Simulation summary

Calculations on C2KO2Rb (Cmcm, orthorhombic) with SevenNet-0 (machine-learned potential) yield a bulk elastic modulus of 17 GPa.